DFT results

When sodium hydrogen difluoride (R$\bar{3}$m, rhombohedral) (under uniaxial strain of -3.6% in the [0001] direction, other dimensions fixed) is calculated with MACE-MPA-0 (machine-learned potential), the wavenumber of the lowest-lying optical phonon at the Brillouin zone centre (negative if imaginary) is 159.5 cm-1.